Simulation summary

1. SrCaAlGa (#216): HSEsol elastic constant C44 40.64 GPa, Poisson's ratio (Hill average) 0.217, longitudinal speed of sound in a polycrystal 4.477 km/s, transverse speed of sound in a polycrystal 2.692 km/s, elastic Debye temperature 296.2 K
2. Nb3Se2 (#166): HSE (remark: without LO-TO splitting) top optical phonon 297 cm⁻¹
3. In2SnBi2 (C2/m), -0.5% biaxial strain in the (100) plane: GGA-PBEsol (remark: doubtful) density of states within about 0.2 eV of the Fermi level 0.475 states/eV per atom, energy relative to the unstrained cell 0.381 meV/atom
4. Zr4MoAl3 (#139): HSE (remark: doubtful: it includes the strain energy of another functional's geometry) energy of formation -0.39 eV per atom
5. Ba3Mg2ZnCu6 (#12): GGA-PBEsol density of states within about 0.4 eV of the Fermi level 0.513 states/eV per atom, highest zone-centre vibration of the computed cell 289.1 cm⁻¹, energy of mixing from BaMgCu2 and BaZnCu2 in the R-3m structure 4.037 meV/atom
6. NaAgCl6 (#148): GGA-PBEsol volume 24.0 Å³ per atom
7. Sc3AlN4 (#221), at a pressure of 6 GPa: r²SCAN volume 10.5 Å³ per atom
8. Li2Ge4Sb5As (Cm): r2SCAN+SOC density of states within about 0.4 eV of the Fermi level 0.107 states/eV per atom